Compound & Space group & System & Functional & Remark & Surface energy σ [J/m2] & observed \\
\hline
M'-YTaO4 & P2/c & (010) surface, 5.5 Å film & DFT-PBEsol & doubtful: it includes the strain energy of another functional's geometry & 0.69 & - \\
Mg2Cu & No. 70 & (010) facet, 8.9-Å-thick slab & DFT-r2SCAN & - & 1.10 & - \\
MgSi & No. 2 & (010) facet, 11.5-Å-thick slab & DFT-r2SCAN & - & 0.76 & - \\
MoGeSi & No. 107 & (110) facet, 11.6-Å-thick slab & MACE-MPA-0 (machine-learned potential) & - & 1.53 & - \\
PdNiGe & No. 129 & (001) facet, 12.6-Å-thick slab & DFT-PBEsol & doubtful: it includes the strain energy of another functional's geometry & 1.27 & - \\
tetragonal zircon BiVO4 & - & (110) facet, 5.2-Å-thick slab & PET-OMat-S (machine-learned potential) & - & 0.41 & - \\
Te5Se & C2 & (100) surface, 17.6 Å film & r2SCAN+rVV10 & - & 0.56 & - \\
ZrWC2 & No. 187 & (11-20) facet, 7.6-Å-thick slab & DFT-PBE & doubtful: it includes the strain energy of another functional's geometry & 2.45 & - \\
vacancy-ordered double perovskite Rb2PdCl6 & Fm-3m & (111) surface, 11.4 Å film & vdW-DF & doubtful: it includes the strain energy of another functional's geometry & 0.22 & - \\
LaFeSi & No. 129 & (100) facet, 4.0-Å-thick slab & DFT-PBEsol & - & 1.42 & - \\
InGaP2 & No. 156 & (11-20) facet, 8.1-Å-thick slab & DFT-PBEsol & doubtful: it includes the strain energy of another functional's geometry & 0.63 & - \\
B3 MgO & - & (110) facet, 9.8-Å-thick slab & MACE-MPA-0 (machine-learned potential) & - & 1.38 & MgO (Fm-3m): mean surface energy 1 J/m² (298 K) \\
Ru & - & (0001) facet, 12.9-Å-thick slab & RPBE & - & 2.39 & - \\
Be3CdS3Se & No. 160 & (11-20) facet, 7.2-Å-thick slab & DFT-r2SCAN & - & 0.22 & - \\
GaAl2P3 & P3m1 & (11-20) surface, 5.8 Å film & PET-OMat-S (machine-learned potential) & - & 0.89 & - \\
Lu2Si2O7 & No. 12 & (110) facet, 15.9-Å-thick slab & AM05 & doubtful: it includes the strain energy of another functional's geometry & 1.10 & - \\